Calculated properties

Compound, Space group, System, Method, Result
Fe2Co2PdNi3, "Pmm2, no. 25", -, WC, magnetization M 1.40 μ_B/atom
MnCoAgSn, F-43m, "+1.6% uniaxial strain along [111], other dimensions held", LDA, calculated band gap Eg 0.00 eV
AgSrAsS3, "Cc, no. 9", -, SCAN, electron band mass 0.72 mₑ
Au2AgInSn4, "Pmn21, no. 31", pressure: 0.5 GPa, CHGNet 0.3.0 (machine-learned potential), V/N 24.8 Å^3/atom